At the HSE06 level, Pd on the Ir site (PdIr) (next to 6 Ir and 6 Ta) in Ta<sub>4</sub>Ir<sub>5</sub> (space group I4/mmm) (1 out of 15) shows a substitution energy of 1.03 eV.
At the r2SCAN level, Sr on the La site (SrLa) (site 1 of 2) in La<sub>4</sub>MnOSe<sub>6</sub> (space group P6<sub>3</sub>mc) (1 out of 8) shows a substitution energy of 1.66 eV.
According to r2SCAN, Re on the Hg site (ReHg) in zinc-blende HgSe (space group F-43m) (1 out of 16) (remark: doubtful) has a substitution energy of 2.50 eV.
At the r2SCAN+SOC level, vanadium on the Nb site in Nb<sub>2</sub>CSi (space group P6<sub>3</sub>/mmc) (1 out of 16) shows a substitution energy of 0.34 eV.
At the PET-OMAD-S (machine-learned potential) level, W on the Ta site (WTa) in TaNbCo<sub>3</sub>Cu (space group Amm2) (1 out of 6) shows a substitution energy of 0.65 eV.
At the MS-B86bl level, Al substituting for Si (site 1 of 6) in PdNi2Si3 (space group P4mm) (1 in 24) (remark: doubtful: it includes the strain energy of another functional's geometry) shows a substitution energy of -0.84 eV.
According to LDA, P substituting for Se (site 3 of 4) in AsSe2 (space group C2/m) (1 in 24) has a substitution energy of 0.63 eV.
According to r2SCAN, Ge on the P site (GeP) in chalcopyrite MgSiP<sub>2</sub> (space group I-42d) (1 out of 20) has a substitution energy of 2.03 eV.
At the PBEsol level, Se on the Br site (SeBr) in Cs<sub>2</sub>MoBr<sub>6</sub> (space group Fm-3m) (1 out of 24) shows a substitution energy of 1.02 eV.
At the PET-OMAD-S (machine-learned potential) level, Ga on the Zn site (GaZn) in MgHfZn<sub>2</sub> (space group Fm-3m) (1 out of 16) shows a substitution energy of -0.12 eV.
At the optPBE-vdW level, Rh substituting for Ge in L12 Ni3Ge (space group Pm-3m) (1 in 8) (remark: doubtful: it includes the strain energy of another functional's geometry) shows a substitution energy of 1.78 eV.
At the HSE06 level, In on the Sn site (InSn) (site 2 of 3) in Sn<sub>5</sub>Te<sub>7</sub> (space group P-3m1) (1 out of 15) (remark: doubtful: it includes the strain energy of another functional's geometry) shows a substitution energy of -0.39 eV.
At the r2SCAN level, Cd on the Ge site (CdGe) in orthorhombic Cu<sub>2</sub>GeSe<sub>3</sub> (1 out of 5) shows a substitution energy of -0.63 eV.
According to r2SCAN, Sb on the Ge site (SbGe) in Y<sub>8</sub>CGe<sub>3</sub>Te<sub>4</sub> (space group R-3m) (1 out of 6) has a substitution energy of -0.65 eV.
At the optB88-vdW level, Zr substituting for Sc in LiSc2RuO6 (space group P21/c) (1 in 8) (remark: not the ground state; doubtful: it includes the strain energy of another functional's geometry) shows a substitution energy of -0.69 eV.
According to r2SCAN, Na on the Pt site (NaPt) (site 1 of 3) in PtS (space group P4<sub>2</sub>/m) (1 out of 16) has a substitution energy of 0.48 eV.
At the PBEsol level, Ti on the Bi site (TiBi) in LaBiAl<sub>2</sub>O<sub>6</sub> (space group Imm2) (1 out of 4) shows a substitution energy of -2.55 eV.
According to r2SCAN, Ir on the Pt site (IrPt) (next to 6 Al, 2 Ni and 4 Pt) in Pt<sub>3</sub>NiAl<sub>2</sub> (space group C2/m) (1 out of 18) has a substitution energy of 0.47 eV.
At the PBEsol level, Na on the In site (Na<sub>In</sub>) in InVO<sub>4</sub>-V (1 out of 4) shows a substitution energy of 2.99 eV.
At the r2SCAN level, Ga on the Si site (GaSi) in anticotunnite Mg<sub>2</sub>Si (1 out of 16) shows a substitution energy of 0.20 eV.
At the HSE06 level, Hf substituting for Sc in Sc2RuBi (space group P4/mmm) (1 in 16) (remark: doubtful: it includes the strain energy of another functional's geometry) shows a substitution energy of 0.52 eV.
At the r2SCAN level, Al on the Sn site (AlSn) in Co<sub>4</sub>Ga<sub>3</sub>Sn (space group R-3m) (1 out of 4) (remark: doubtful) shows a substitution energy of -1.63 eV.
At the r2SCAN level, Li substituting for Si in ZrNi2Si2 (space group I4/mmm) (1 in 10) shows a substitution energy of 2.49 eV.
According to PET-OMat-S (machine-learned potential), Al on the Fe site (AlFe) in Fe<sub>2</sub>NiB<sub>2</sub> (space group P4/mbm) (1 out of 16) has a substitution energy of 0.15 eV.